Simulation summary

compound  space group  theory  result
Ag7Zn2Ga3  P2/m  r²SCAN  Im ε<sub>inter</sub> at ħω = 0.5 eV 151; Im ε<sub>inter</sub> at ħω = 0.75 eV 76; Im ε<sub>inter</sub> at ħω = 1 eV 49; Im ε<sub>inter</sub> at ħω = 1.25 eV 39; Im ε<sub>inter</sub> at ħω = 1.5 eV 27; Im ε<sub>inter</sub> at ħω = 2 eV 14
W5Mo7  P2/m  r²SCAN  Im ε<sub>inter</sub> at ħω = 0.5 eV 19; Im ε<sub>inter</sub> at ħω = 0.75 eV 24; Im ε<sub>inter</sub> at ħω = 1 eV 21; Im ε<sub>inter</sub> at ħω = 1.25 eV 18; Im ε<sub>inter</sub> at ħω = 1.5 eV 21; Im ε<sub>inter</sub> at ħω = 2 eV 29
Y5Mg4Zn  P4/mmm  r²SCAN  Im ε<sub>inter</sub> at ħω = 3 eV 11; Im ε<sub>inter</sub> at ħω = 5 eV 5.1
V<sub>3</sub>Al  P4/mmm  r²SCAN  Im ε<sub>inter</sub> at ħω = 3 eV 19; Im ε<sub>inter</sub> at ħω = 5 eV 8.2
SrMg<sub>2</sub>Au<sub>2</sub>  P4/mmm  r²SCAN  Im ε<sub>inter</sub> at ħω = 3 eV 2.7; Im ε<sub>inter</sub> at ħω = 5 eV 4.1
Ca<sub>2</sub>Rh<sub>3</sub>GaGe<sub>4</sub>  P-4m2  r²SCAN  Im ε<sub>inter</sub> at ħω = 0.5 eV 83; Im ε<sub>inter</sub> at ħω = 0.75 eV 50; Im ε<sub>inter</sub> at ħω = 1 eV 36; Im ε<sub>inter</sub> at ħω = 1.25 eV 25; Im ε<sub>inter</sub> at ħω = 1.5 eV 17; Im ε<sub>inter</sub> at ħω = 2 eV 10
Y<sub>6</sub>Bi<sub>2</sub>SbTe<sub>3</sub>  C2/m  r²SCAN+rVV10  Im ε<sub>inter</sub> at ħω = 3 eV 9.2; Im ε<sub>inter</sub> at ħω = 5 eV 9.9
BaPd<sub>6</sub>Ag<sub>6</sub>  Immm  r²SCAN  Im ε<sub>inter</sub> at ħω = 3 eV 9.8; Im ε<sub>inter</sub> at ħω = 5 eV 4.7
Pd<sub>4</sub>Au<sub>5</sub>  Immm  r²SCAN  Im ε<sub>inter</sub> at ħω = 3 eV 10; Im ε<sub>inter</sub> at ħω = 5 eV 5.0
Mg<sub>2</sub>PdPt<sub>3</sub>Si<sub>4</sub>  P-4m2  r²SCAN  Im ε<sub>inter</sub> at ħω = 3 eV 7.6; Im ε<sub>inter</sub> at ħω = 5 eV 7.9
Sc<sub>5</sub>Sb<sub>4</sub>Te  I4/m  r²SCAN+rVV10  Im ε<sub>inter</sub> at ħω = 0.5 eV 4.7; Im ε<sub>inter</sub> at ħω = 0.75 eV 7.7; Im ε<sub>inter</sub> at ħω = 1 eV 10; Im ε<sub>inter</sub> at ħω = 1.25 eV 11; Im ε<sub>inter</sub> at ħω = 1.5 eV 11; Im ε<sub>inter</sub> at ħω = 2 eV 13
LaRhSi  Pnma  r²SCAN  Im ε<sub>inter</sub> at ħω = 3 eV 16; Im ε<sub>inter</sub> at ħω = 5 eV 11
Y<sub>3</sub>ZrP<sub>4</sub>  Cmmm  r²SCAN  Im ε<sub>inter</sub> at ħω = 3 eV 11; Im ε<sub>inter</sub> at ħω = 5 eV 9.2
FeCo<sub>2</sub>  Cmcm  r²SCAN  Im ε<sub>inter</sub> at ħω = 3 eV 18; Im ε<sub>inter</sub> at ħω = 5 eV 4.6
CaAuAl  P-62m  r²SCAN  Im ε<sub>inter</sub> at ħω = 0.5 eV 93; Im ε<sub>inter</sub> at ħω = 0.75 eV 55; Im ε<sub>inter</sub> at ħω = 1 eV 24; Im ε<sub>inter</sub> at ħω = 1.25 eV 18; Im ε<sub>inter</sub> at ħω = 1.5 eV 12; Im ε<sub>inter</sub> at ħω = 2 eV 11
La6Sb3AsP2  C2/m  r²SCAN+rVV10  Im ε<sub>inter</sub> at ħω = 0.5 eV 8.5; Im ε<sub>inter</sub> at ħω = 0.75 eV 12; Im ε<sub>inter</sub> at ħω = 1 eV 11; Im ε<sub>inter</sub> at ħω = 1.25 eV 10; Im ε<sub>inter</sub> at ħω = 1.5 eV 10; Im ε<sub>inter</sub> at ħω = 2 eV 7.9